Computed values

DD-r2SCANH with spin-orbit coupling gives Cs2Al2As2O7 in Imm2 a theoretical band gap of 6.52 eV.